First-principles data

TaWMo2Se8 (P3m1), Bi substituting for Se (site 5 of 8), 1 in 24
functional: PBE
density of states within about 0.4 eV of the Fermi level: 0.193 states/eV per atom

ZrSnTe<sub>4</sub> (P-3m1), Ga<sub>Sn</sub>, 1-in-4 replacement
functional: PBE+D3(BJ)
density of states within about 0.4 eV of the Fermi level: 0.434 states/eV per atom

zinc-blende Sn<sub>0.5</sub>Ge<sub>0.5</sub>
functional: PBE
density of states within about 0.4 eV of the Fermi level: 0.077 states/eV per atom
shear modulus (Hill average): 29.05 GPa
Young's modulus (Hill average): 71.85 GPa
energy of mixing from Ge and Sn in the Fd-3m structure: 28.43 meV/atom
Poisson's ratio (Hill average): 0.236
longitudinal speed of sound in a polycrystal: 3.989 km/s

ordered InP<sub>0.5</sub>Sb<sub>0.5</sub> (R3m), Cd<sub>In</sub> (next to 1 P and 3 Sb), Cd doping level: 7.14%
functional: PBE
density of states within about 0.4 eV of the Fermi level: 0.142 states/eV per atom

Ta<sub>2</sub>NbSi<sub>6</sub> (C222)
functional: BLYP
density of states within about 0.4 eV of the Fermi level: 0.306 states/eV per atom

ordered Zr<sub>0.25</sub>Ti<sub>0.75</sub>Si<sub>2</sub> (Cm)
functional: LAK
density of states within about 0.4 eV of the Fermi level: 0.247 states/eV per atom

Rh2Al5 (P63/mmc), neutral Al vacancy (next to 8 Al and 4 Rh), 28-atom cell
functional: SCAN
density of states within about 0.4 eV of the Fermi level: 0.294 states/eV per atom

RuVCN (P3m1), W<sub>V</sub> (next to 6 N), 1-in-8 replacement
functional: rSCAN
remark: doubtful: the average over energy may be far from the value at the Fermi level itself, and can even change the other way
density of states within about 0.4 eV of the Fermi level: 0.571 states/eV per atom